Computed values

Crystal  Space group  Method  Calculated smallest direct gap [eV]
Ge1 In2 Mg1 N4  No. 6  DFT (PBEsol)  0.307